Calculated properties

Crystal & Space group & System & Method & Result \\
\hline
orthorhombic HfV$_2$O$_6$ & Pbcn & bands: r2scan & constrained RPA (on r2SCAN's bands without spin) & on-site Coulomb repulsion U in the frontier d bands from constrained RPA 3.3 eV; constrained-RPA Hund's rule coupling in the frontier d manifold 0.41 eV; cRPA U/W ratio of the frontier d bands 2.05; interionic electron-transfer cost normalised to the hopping-induced spread of the orbitals 1.64 \\
orthorhombic MgVO$_3$ & Cmcm & bands: r2scan & constrained RPA (on r2SCAN's bands without spin) & on-site Coulomb repulsion U in the frontier d bands from constrained RPA 3.9 eV; cRPA U/W ratio of the frontier d bands 5.24; interionic electron-transfer cost normalised to the hopping-induced spread of the orbitals 5.13 \\
monoclinic ZrVO$_4$ & P2/c & bands: r2scan & constrained RPA (on r2SCAN's bands without spin) & on-site Coulomb repulsion U in the frontier d bands from constrained RPA 3.2 eV; constrained-RPA Hund's rule coupling in the frontier d manifold 0.39 eV; cRPA U/W ratio of the frontier d bands 2.15; interionic electron-transfer cost normalised to the hopping-induced spread of the orbitals 2.82 \\